DFT results

HSE06 (partly with r²SCAN force constants) + T-matrix and Boltzmann transport predicts that Si on In's site in zinc-blende InAs (space group F-43m) (charge +1, no free-carrier scattering, 1e20 defects/cm³) (remark: the same calculation in r2SCAN missed its lab check on dopants that give free carriers; the defect's scattering is probably a little low) has a lattice thermal conductivity at 300 K (free paths limited by boundaries to 20 nm) of 2.92 W/(m K), a lattice thermal conductivity at 300 K (free paths limited by boundaries to 100 nm) of 6.14 W/(m K) and a lattice thermal conductivity at 300 K (free paths limited by boundaries to 1000 nm) of 12.5 W/(m K).